| Compound | Symmetry | Case | Method | Remark | Result |
|---|---|---|---|---|---|
| orthorhombic Ta₂MoO₈ | Cmm2, #35 | - | SCAN | - | calculated energy gap 1.58 eV |
| tetragonal Nb₃MnFe₂ | P4/mmm, #123 | - | PBEsol+DMFT | - | highest long-lived on-site d-electron moment in the paramagnetic (PM) phase 0.962 μ_B; largest instantaneous d-shell magnetic moment 1.932 μ_B; quasiparticle mass renormalization 2.330 |
| trigonal TlNiRhCl₆ | P3̄1m, #162 | - | M05-2X | - | calculated energy gap 3.75 eV |
| orthorhombic ordered Mo₀.₂₅W₀.₇₅Te₂ | Imm2, #44 | +2% biaxial strain in the (010) plane, other dimensions held | r²SCAN+rVV10 | doubtful: two programs disagree under rev-vdW-DF2 | strain energy per atom 9.961 meV per atom |
| tetragonal Mg₂CdZn₂Se₅ | I4̄m2, #119 | - | r²SCAN0 | - | calculated smallest direct gap 3.435 eV |
| monoclinic Sr₂YRuO₆ | C2/m, #12 | - | DFT-r2SCAN | - | magnetic moment per atom 0.30 Bohr magnetons per atom |
| NiVO4 | P2/c | -0.75% uniaxial strain along [010] | PBEsol+DMFT | - | highest long-lived on-site d-electron moment in the paramagnetic (PM) phase 0.830 μ_B; largest instantaneous d-shell magnetic moment 1.398 μ_B; quasiparticle mass renormalization 2.890 |
| rhombohedral Sn₄SO₇ | R3, #146 | +4.5% shear strain between [0001] and [1-100] | PET-OMat-S+D3(BJ) (machine-learned potential) | - | strain energy per atom 6.030 meV per atom; shearing stress 3.419 GPa |
| rhombohedral Ta₄Co₇Ag | R3̄m, #166 | -2% uniaxial strain along [1-100] | DFT-HSE06 | - | magnetic moment per atom 1.33 Bohr magnetons per atom |
| tetragonal U₂W | I4/mmm, #139 | - | optPBE-vdW | - | volume 19.6 Å^3/atom |
| rhombohedral TiInCl₆ | R3̄, #148 | - | PBEsol+SOC | - | calculated energy gap 0.00 eV |
| Rh3Al4 | R-3m | - | DFT-PBEsol | - | volume 14.5 Å^3/atom |
| Gd3NbO7 | C2221 | +3% shear strain between [010] and [100] | PBEsol+SOC | - | magnetic moment per atom 1.90 Bohr magnetons per atom |
| tetragonal Li₂MnSiSe₄ | I4̄2m, #121 | - | DFT-r2SCAN | - | magnetic moment per atom 0.62 Bohr magnetons per atom |
| monoclinic Mn₁₆PbGe | C2/m, #12 | - | DFT-r2SCAN | - | ΔEf 0.55 eV atom⁻¹ |
| cubic CaPd₃B | Pm3̄m, #221 | - | PET-OMat-S (machine-learned potential) | - | volume 16.0 Å^3/atom |
| orthorhombic Mg₂Cd₃S₃Se₂ | Imm2, #44 | +1% uniaxial strain along [001] | DFT-HSE06 | - | volume 25.7 Å^3/atom |
| cubic CoNi₇ | Fm3̄m, #225 | - | TASK | - | calculated energy gap 0.00 eV |
| orthorhombic Mg₂TiO₄ | Imma, #74 | at 12 GPa | HSE12 | - | calculated energy gap 5.74 eV |
| orthorhombic V₅Co | Cmmm, #65 | +0.75% biaxial strain in the (001) plane | DFT-r2SCAN | - | volume 12.7 Å^3/atom |
| trigonal VPtS₃Se | P3m1, #156 | spins alternating (10-10) planes | rev-vdW-DF2 | - | volume 18.9 Å^3/atom |
| tetragonal HfCr₄Zn₃ | P4/mmm, #123 | - | DFT-PBEsol | not the ground state | electronic density of states near the Fermi level (within about 0.2 eV) 0.911 states/eV per atom; spin polarisation near the Fermi level -16.93 %; Voigt–Reuss–Hill shear modulus 66.20 GPa; E_Hill 166.4 GPa; C11 176.9 GPa; C12 95.39 GPa |
| Co2Pt2Cu | Imm2 | - | EAM (force field) | - | bulk modulus B0 194 GPa |
| Ir2Pt3Ni2 | R3m | - | BEEF-vdW | - | magnetic moment per atom 0.14 Bohr magnetons per atom |